Computed values

1. β-ZrF4(100), ligand transfer F* + AlCl(CH3)2 → Cl* + AlF(CH3)2, which hands Cl to a top Zr atom (originally bonded to 6 F; already with 1 Cl in place of as many F), 1.54 nm² cell: r2SCAN+rVV10 Cl-Zr distance of the newly formed bond in the product 2.40 angstrom